Compound; Space group; Method; Formation energy [eV per atom]; experiment
AgAlSiTe3Se; P1; PET-OMAD-S (machine-learned potential); -0.3; -
ZnH4O2Br2; C2/m; r2SCAN; -1.1; ZnH4O2Br2 (Immm): formation enthalpy -923.9 kJ/mol (298 K)
RuPd3Al4; Im-3m; PBEsol; -0.9; -
Hf2MoN3; Immm; PET-OMat-S (machine-learned potential); -1.3; -
wolframite-type indium orthovanadate; -; r2SCAN; -2.3; -
A15 Ti3Pt; -; SCAN+rVV10; -0.9; -
Y2Ru3Pt; R-3m; SevenNet-0 (machine-learned potential); -0.5; -
MgY2O4; Fd-3m; HSE06; -3.3; -